First-principles data

Within DFT-r2SCAN, GaZn₄Pd₃La₂ [P-4m2, tetragonal] (remark: metallic, and in good metals electrons carry most of the heat) is found to have a bulk over shear modulus of 6.36, a longitudinal sound speed of 3.75 km/s, a transverse sound speed of 1.35 km/s, a mean sound speed of 1.54 km/s, a Debye temperature of 170 K and a minimum lattice thermal conductivity of 0.50 W/(m K).

Within r2SCAN+rVV10, ordered CoSe₁.₅S₀.₅ [C2/m, monoclinic] is found to have an interband ε2 (0.5 eV) of 41, an interband ε2 (0.75 eV) of 28, an interband ε2 (1 eV) of 23, an interband ε2 (1.25 eV) of 24, an interband ε2 (1.5 eV) of 18 and an interband ε2 (2 eV) of 17.

Within DFT-r2SCAN, AgYSi [Pnma, orthorhombic] is found to have a resistivity times mean free path along worst axis of 214 ×10⁻¹⁶ Ω m².

MoWTeSe₂S [P3m1, trigonal] was studied in r2SCAN+rVV10, where its interband ε2 (0.5 eV) equals 0.00, its interband ε2 (0.75 eV) equals 0.01, its interband ε2 (1 eV) equals 0.12, its interband ε2 (1.25 eV) equals 1.8, its interband ε2 (1.5 eV) equals 4.2 and its interband ε2 (2 eV) equals 7.8.

La₆CBi₃ [P2₁/c, monoclinic] was studied in r2SCAN+rVV10, where its states at the Fermi level equals 0.58 per eV per atom.

Within DFT-r2SCAN, NbTiSb [Pnma, orthorhombic] is found to have an interband ε2 (3 eV) of 15 and an interband ε2 (5 eV) of 10.

Zn₃CsF₉ [P6/mmm, hexagonal] was studied in DFT-r2SCAN, where its field gradient Vzz (Cs) equals 5.75 ×10²¹ V/m², its field gradient's asymmetry (Cs) equals 0.00, its quadrupole coupling size (Cs) equals 0.477 MHz, its highest NQR line (Cs) equals 0.102 MHz, its field gradient Vzz (Zn) equals 1.51 ×10²¹ V/m² and its field gradient's asymmetry (Zn) equals 0.50.

RuY₃O₆ [R-3, rhombohedral] was studied in r2SCAN shifted to the HSE06 gap, where its calculated onset above band gap equals 0.18 eV, its onset of direct absorption at 10 per μm equals 4.52 eV, its direct absorption at 589 nm equals 0.00 per μm and its efficiency of an ideal solar cell 0.5 μm thick by direct absorption equals 11.0 %.